Rb₅InPb₈ (R-3m) by hybrid DFT (HSE06) => computed E_g^dir 0.36 eV